With HSE06 hybrid DFT, we obtain for the (100) surface plane of Cs2PtHgBr6 (cesium platinum mercury bromide) (space group No. 139) (7.8-Å-thick slab) an ionization potential of 6.6 eV. With r2SCAN meta-GGA, we obtain for the (100) surface plane of CsO2Cl (space group No. 63) (12.9-Å-thick slab) an ionization potential of 4.9 eV. With N12, we obtain for the (001) surface plane of CdSe (cadmium selenide) (space group No. 136) (8.6-Å-thick slab) an ionization potential of 5.5 eV. Experiment gives CdSe (P63mc) an ionisation energy of 6.65 eV. With r²SCAN+D3(BJ)+SOC, we obtain for a two-dimensional structure of TeSe2 (space group No. 5) (2L) an ionization potential of 5.3 eV. Calculations on the (010) surface plane of CuHgO2 (copper mercury oxide) (space group No. 12) (7.5-Å-thick slab) with HSE06 hybrid DFT yield an ionization potential of 5.5 eV. Calculations on the (11-20) surface plane of KRhF6 (potassium rhodium fluoride) (space group No. 148) (3.7-Å-thick slab) with r2SCAN meta-GGA yield an ionization potential of 8.0 eV. With r²SCAN+D3(BJ), we obtain for a two-dimensional structure of ordered PtS0.5Te1.5 (space group No. 12) (2L) an ionization potential of 4.7 eV. With HSE06 hybrid DFT, we obtain for the (100) surface of MgZnO2 (space group P4/nmm) (9.0 Å film) an ionization potential of 5.6 eV.